Q: What does r²SCAN+rVV10 give for KNaCa2Bi2 (P4mm, no. 99)?
A: The quadrupole coupling size (Na) is 1.18 MHz, the highest NQR line (Na) is 0.590 MHz, the field gradient Vzz (Ca) is 0.95 ×10²¹ V/m², the field gradient's asymmetry (Ca) is 0.38, the quadrupole coupling size (Ca) is 0.937 MHz and the highest NQR line (Ca) is 0.198 MHz.

Q: What does DFT (r2SCAN) give for ScMg2Zr (P4/mmm, no. 123)?
A: The quadrupole coupling size (Mg) is 0.292 MHz, the highest NQR line (Mg) is 0.088 MHz, the field gradient Vzz (Zr) is 1.73 ×10²¹ V/m², the field gradient's asymmetry (Zr) is 0.00, the quadrupole coupling size (Zr) is 7.37 MHz and the highest NQR line (Zr) is 2.21 MHz.

Q: What does DFT (r2SCAN) give for BaPdCu2Ga4 (R-3m, no. 166)?
A: The quadrupole coupling size (Cu) is 1.21 MHz and the highest NQR line (Cu) is 0.605 MHz.

Task: estimate the r²SCAN+rVV10 result for TlAg2TcBr8 (P-1, no. 2).
Answer: quadrupole coupling size (Tc) 10.8 MHz and highest NQR line (Tc) 1.79 MHz

Task: estimate the DFT (r2SCAN) result for PaNiBN (P4/nmm, no. 129).
Answer: quadrupole coupling size (B) 0.264 MHz, highest NQR line (B) 0.132 MHz, field gradient Vzz (N) -0.08 ×10²¹ V/m², field gradient's asymmetry (N) 0.00, quadrupole coupling size (N) 0.040 MHz and highest NQR line (N) 0.030 MHz

Task: estimate the DFT (r2SCAN) result for KLa2TaO6 (C2/m, no. 12).
Answer: quadrupole coupling size (Ta) 1714 MHz and highest NQR line (Ta) 367 MHz

Q: What does r²SCAN+rVV10 give for C17H19IrOS (P-1, no. 2)?
A: The quadrupole coupling size (S) is 19.4 MHz and the highest NQR line (S) is 11.2 MHz.

Q: What does r²SCAN+U give for CoPtTaO6 (P42nm, no. 102)?
A: The quadrupole coupling size (Ta) is 809 MHz and the highest NQR line (Ta) is 171 MHz.

Q: What does r²SCAN+rVV10 give for Na3Sr3SbAs2 (P-62m, no. 189)?
A: The quadrupole coupling size (Sr) is 42.5 MHz, the highest NQR line (Sr) is 7.08 MHz, the field gradient Vzz (Sb) is -12.2 ×10²¹ V/m², the field gradient's asymmetry (Sb) is 0.00, the quadrupole coupling size (Sb) is 160 MHz and the highest NQR line (Sb) is 48.0 MHz.

Task: estimate the DFT (r2SCAN) result for KBe4P3 (P4/mmm, no. 123).
Answer: quadrupole coupling size (Be) 0.584 MHz and highest NQR line (Be) 0.307 MHz

Task: estimate the DFT (r2SCAN) result for Sr2MgPd3Ga4 (P-4m2, no. 115).
Answer: quadrupole coupling size (Mg) 0.440 MHz and highest NQR line (Mg) 0.132 MHz

Task: estimate the DFT (r2SCAN) result for MgPd8Sb2 (Immm, no. 71).
Answer: quadrupole coupling size (Sb) 42.0 MHz and highest NQR line (Sb) 11.3 MHz

Q: What does r²SCAN+U+rVV10 give for K2TlCrI6 (R-3, no. 148)?
A: The quadrupole coupling size (I) is 679 MHz and the highest NQR line (I) is 204 MHz.

Task: estimate the DFT (r2SCAN) result for Er2Ti2O5S2 (I4/mmm, no. 139).
Answer: quadrupole coupling size (S) 1.06 MHz and highest NQR line (S) 0.530 MHz

Task: estimate the DFT (r2SCAN) result for NaBS2O8 (P2/c).
Answer: quadrupole coupling size (B) 0.278 MHz, highest NQR line (B) 0.140 MHz, field gradient Vzz (S) -6.28 ×10²¹ V/m², field gradient's asymmetry (S) 0.64, quadrupole coupling size (S) 10.5 MHz and highest NQR line (S) 5.62 MHz

Task: estimate the DFT (r2SCAN) result for Ce2VO2Se2 (C2/m).
Answer: quadrupole coupling size (O) 1.06 MHz, highest NQR line (O) 0.314 MHz, field gradient Vzz (Se) 3.54 ×10²¹ V/m² and field gradient's asymmetry (Se) 0.84

Task: estimate the DFT (r2SCAN) result for armstrongite (CaZrSi6O15·2H2O).
Answer: quadrupole coupling size (Zr) 37.4 MHz and highest NQR line (Zr) 10.3 MHz

Q: What does DFT (r2SCAN) give for CaNiSn2 (Cmcm, no. 63)?
A: The quadrupole coupling size (Ni) is 8.54 MHz, the highest NQR line (Ni) is 4.28 MHz, the field gradient Vzz (Sn) is 13.0 ×10²¹ V/m² and the field gradient's asymmetry (Sn) is 0.41.

Task: estimate the DFT (r2SCAN) result for Hf2MnCo6 (Fmmm).
Answer: quadrupole coupling size (Mn) 44.0 MHz and highest NQR line (Mn) 12.0 MHz

Task: estimate the DFT (r2SCAN) result for Sr2Pd4In5 (Fmmm, no. 69).
Answer: quadrupole coupling size (Pd) 53.0 MHz and highest NQR line (Pd) 15.9 MHz

Q: What does DFT (r2SCAN) give for BaMgAg4Zn2 (R-3m, no. 166)?
A: The quadrupole coupling size (Mg) is 0.236 MHz, the highest NQR line (Mg) is 0.071 MHz, the field gradient Vzz (Zn) is 4.34 ×10²¹ V/m², the field gradient's asymmetry (Zn) is 0.00, the quadrupole coupling size (Zn) is 12.8 MHz and the highest NQR line (Zn) is 3.84 MHz.

Q: What does DFT (r2SCAN) give for Y2RhZn (P4/mmm, no. 123)?
A: The quadrupole coupling size (Zn) is 4.15 MHz and the highest NQR line (Zn) is 1.25 MHz.

Q: What does DFT (r2SCAN) give for SrCa3(CO3)4 (R32)?
A: The quadrupole coupling size (Ca) is 1.44 MHz and the highest NQR line (Ca) is 0.309 MHz.

Q: What does DFT (r2SCAN) give for LuNiSn4 (Cmmm, no. 65)?
A: The quadrupole coupling size (Ni) is 2.81 MHz and the highest NQR line (Ni) is 1.41 MHz.